Simulation summary

Calculations on the (100) surface of MgFeCo [Imma] with DFT (r2SCAN) yield a surface energy σ of 1.84 J m⁻².

With r2SCAN+rVV10, we obtain for the (100) InSbS surface [C2/m] a surface energy σ of 0.16 J m⁻².

With DFT (r2SCAN), we obtain for the (01-15) L11 silver antimony ditelluride surface a surface energy σ of 0.21 J m⁻².

Calculations on the (203) Ga5FeMn4 surface [P4/mmm] with DFT (r2SCAN) yield a surface energy σ of 1.45 J m⁻².

Calculations on the (110) Ti3Ca2O8 surface [C2/m] with r2SCAN+U yield a surface energy σ of 1.00 J m⁻².

Calculations on the (11-21) surface of SnH6S2Cl6 [P321] with r2SCAN+rVV10 (remark: perhaps lowered by a distortion) yield a surface energy σ of 0.22 J m⁻².

With r2SCAN+rVV10, we obtain for the (001) Ni2CoMg4C5 surface [P-1] a surface energy σ of 0.94 J m⁻².

With r2SCAN+rVV10, we obtain for the (211) TeI3Cl surface [Pmn21] a surface energy σ of 0.18 J m⁻².

With r2SCAN+rVV10, we obtain for the (10-2) CsSb2S4 surface [P-1] a surface energy σ of 0.33 J m⁻².

With DFT (r2SCAN), we obtain for the (11-21) C14 Cr2Ta surface (no spin) a surface energy σ of 3.59 J m⁻².

With r2SCAN+U, we obtain for the (22-1) surface plane of NaCrP2O7 (sodium chromium diphosphate) [C2] (remark: may be polar) a surface energy σ of 1.13 J m⁻².

With DFT (r2SCAN), we obtain for the (131) Mn3Mo3B4 surface [Amm2] a surface energy σ of 3.02 J m⁻².